formula & space group & system & method & formation energy [eV] \\
\hline
YGeBi & Cmcm & neutral Y-on-Bi antisite, 30-atom cell, from the pure elements & PET-OMAD-S (machine-learned potential) & 0.0 \\